First-principles data

With r2SCAN+rVV10//rev-vdW-DF2, we obtain for the reaction CCHCHCC* → CCHCHC* + C* on Rh(100) (remark: not checked against measurements) a ΔE_rxn (species adsorbed separately) of -1.31 eV.
With r2SCAN on HSE06 geometries, we obtain for a missing nitrogen atom next to oxygen incorporated on the nitrogen sublattice in c-boron nitride (charge +1, spin 1/2, about Cs symmetry, nucleus: B with 2 N at 1.56 Å and 1 B at 1.93 Å, with the most spin) (remark: this charge is never the stable one) a nuclear quadrupole coupling constant of ¹¹B of 1.42 MHz and a net unpaired spin inside the atomic Voronoi polyhedron of 0.344 electrons.
With harmonic transition-state theory on r2SCAN+rVV10//rev-vdW-DF2, we obtain for the reaction Si3H8* + Br* → SiH3SiH2SiH2* + HBr* on Si/Ti-terminated C54-TiSi2(131) (axes a < b < c) (remark: the same calculation in rev-vdW-DF2 missed its lab check on barriers; a bond is so stretched that an adsorbate may be little more than its pieces; the saddle has no imaginary mode on a rigid slab; close to its periodic image, so may depend on the cell's size) a log10 of the reverse rate coefficient in s⁻¹ per surface site at 300 °C, for unit coverages of the reacting species of 3.0.
Calculations on a missing silicon atom next to arsenic incorporated on the silicon sublattice in 3C-silicon carbide (in the most stable geometry along its diffusion pathway) with HSE06 (remark: a rival form or path lies close; not checked against measurements) yield a lowest principal elastic dipole moment at charge 0 (positive sign: defect expands the lattice) of -28.9 eV, a median of the three elastic dipole tensor eigenvalues for the defect with charge 0 (positive when the crystal tends to expand) of -3.3 eV and a largest eigenvalue of the defect force-dipole tensor at charge 0 (positive when the defect expands the lattice) of 5.5 eV.
Calculations on a bilayer of GaSe-type Ga2SSe (S-Ga-Ga-Se from the bottom) on GaSe-type Ga2SSe (Se-Ga-Ga-S from the bottom) in AbbA AbbA stacking (stacking notation starts at the bottom, capitals mark anions) with optB86b-vdW (remark: not checked against measurements; sensitive to the choice of valence shells) yield a relative energy with respect to AbbA BccB stacking of 72.75 meV per unit cell and an interlayer separation measured between the facing planes of atoms of 3.746 angstrom.
With PBEsol ΔSCF on r2SCAN+rVV10 geometries, we obtain for a surface Hf atom (bonded to 6 O; 1.7 Å below the adsorbate-free surface's top heavy atom) beside intact adsorbed Cl2 on HfO2(001) (monoclinic, aminated, 3.8 bridging NH2 + 3.8 bridging OH per nm²) (adsorbate coverage of 0.95 per nm²) (remark: its lab check passed, but had no case like this; the surface is metastable, as it has a lower form; its calibration, in a metal, may not carry over; at best metastable, as a reacted form is lower; a bond of the surface opens; less sure for a transition metal in a compound) a BE(Hf 4f7/2) relative to E_vac of the surface prior to adsorption (single-line experimental calibration) of 20.50 eV.
Calculations on sphalerite-type GaN with Be and Hf occupying 16.7% and 16.7% of the cation sublattice, respectively (fully relaxed, single Ga32Be8Hf8N48 SQS) with GGA-PBEsol (remark: not checked against measurements) yield an a-axis lattice constant of 4.487 angstrom.
With rev-vdW-DF2, we obtain for CH3CNCH on the Co/Si-terminated (110) surface of CoSi2 a closest C(ads)–Si(surf) contact of 1.88 angstrom, a closest C(ads)–Co(surf) contact of 2.06 angstrom, a closest N(ads)–Co(surf) contact of 2.09 angstrom, a C-H bond length of the adsorbed species of 1.10 angstrom, a C-N bond length of the adsorbed species of 1.36 angstrom and an intramolecular C–C bond length of the adsorbed species of 1.50 angstrom.
With r2SCAN+rVV10 with HSE06 band edges, we obtain for gadolinium incorporated on the zinc sublattice in MgZnSe2 (P-4m2) (chemically ordered alloy, elemental reservoirs (Δμ_i = 0 for all species)) (remark: the guest's 4f shell is frozen; not checked against measurements) a midgap formation energy of -2.13 eV and an energetically most favorable charge state, Fermi level halfway between VBM and CBM of 1 e.
With ωB97M-V/SMD//B3LYP-D4, we obtain for aqueous H2O2 oxidation of Si–H in Si(SiH3)(OH)2-H with NH3 present, a cluster model of Si (3 additional explicit water molecules, 1 M preassociated etchant, stepwise oxidation) (remark: this method missed its lab check) a free energy of activation ΔG_act (25 °C, max. rise from reactants or any prior minimum) of 76.8 kJ/mol and a log10 of the Eyring rate constant per bond (s⁻¹) at 25 °C and 1 M preassociated etchant of -0.7.
With PBEsol ΔSCF on r2SCAN geometries, we obtain for an O atom (bonded to 1 B at 1.35 Å, 1 Zr at 1.97 Å and 1 Ti at 2.13 Å; bonded to the added B; 1.7 Å into the monoclinic ZrO2(010) from the electrode's outer plane) at interstitial B (1.2 Å outside the electrode's outer plane) in a stack of metal-insulator-metal stack of monoclinic (010) ZrO2 with (001) TiN electrodes and an additional oxygen dose of 5.5 × 10¹⁴ atoms/cm² (remark: atoms' shifts narrowly missed their lab check; one small model of the interface; includes a wider rearrangement of the stack) an O 1s chemical shift relative to the same atom in the absence of the defect of 1.64 eV, an initial-state term of ΔE_B(O 1s) relative to the same atom in the defect-free model of 0.76 eV and a final-state contribution to the O 1s core-level shift relative to the same atom without the defect of 0.88 eV.
Calculations on a Cl atom (in Cl2Ga; bonded to Ga) of the adsorbed product of the step O-H* + GaCl3 → O-GaCl2* + HCl on (0001)-oriented wurtzite-phase ZnO, surface-hydroxylated to 5.6 bridging OH groups/nm² (adsorbate coverage of 0.92 per nm²) with r2SCAN on r2SCAN+rVV10 geometries (remark: the slab has an unscreened polarization field; the product may have lower forms) yield a ground-state Bader charge of Cl of -0.62 e, a net Bader charge of the core-ionized chlorine atom, core-hole charge included of 0.11 e and a Bader electrons gained by the adsorbate upon core-hole creation (overestimates the charge transfer) of 0.26.
With r2SCAN on r2SCAN+rVV10 geometries, we obtain for a free-standing (001) film of 6 cation layers cut from monoclinic (P21/c) Hf0.5Zr0.5O2 (Hf and Zr in alternate planes, 2×1 cell, bare, doped with 1 Ta for Hf and 1 N for O per 53 Å² cell, dopants in the outermost cation layer at the face with the lower vacuum level before doping) (remark: not checked against measurements) an E_sol relative to monoclinic TaON (taken up) and monoclinic HfO2 (given off) of -0.157 eV per Ta and a change in vacuum level difference upon doping (initially higher-E_vac face minus initially lower-E_vac face) of 0.38 eV.
Calculations on N abstraction from N2O* forming NO* and N* on Mo(110) functionalized with 2.3 acac per nm² (1.75 nm² cell, acac: acetylacetonate) with r2SCAN+rVV10//rev-vdW-DF2 (remark: the same calculation in rev-vdW-DF2 missed its lab check on clean surfaces' barriers; the layer rearranges into a higher form than its reference, and a lower one may exist; an adsorbed state may be short-lived; it may split as it lands; the layer has a lower arrangement that the search missed; the barrier may be too high, as the path starts above the reactants' lowest state) yield an intrinsic activation energy of the surface step, from the adsorbed reactant of 0.85 eV.
Calculations on yttrium incorporated on the aluminum sublattice next to gallium incorporated on the aluminum sublattice in sapphire (alumina) (charge +1, spin 1/2, about C1 symmetry, nucleus: Ga with 5 O at 1.84 to 2.10 Å, part of the defect, 2.44 Å from the atom with the most spin) with DD-PBE0 on HSE06 geometries (remark: the isotropic part lacks core polarization) yield a gallium-69 contact hyperfine constant of -50.1 MHz and a Ga-69 dipolar hyperfine constant A_dip (A∥ = A_iso + 2A_dip) of 1.14 MHz.
Calculations on gaseous HfF4(SMe2) (name: (dimethyl sulfide)tetrafluorohafnium) with G0W0@ωB97X-D3(BJ)//ωB97X-D3(BJ) (remark: not checked against measurements) yield an ionization energy of occupied level 13, counted from the highest, degenerate levels grouped of 20.8 eV, an ionization energy of occupied level 14, counted from the highest, degenerate levels grouped of 23.9 eV, an ionization energy of occupied level 15, counted from the highest, degenerate levels grouped of 26.0 eV, an ionization energy of occupied level 16, counted from the highest, degenerate levels grouped of 35.3 eV and an ionization energy of occupied level 17, counted from the highest, degenerate levels grouped of 36.0 eV.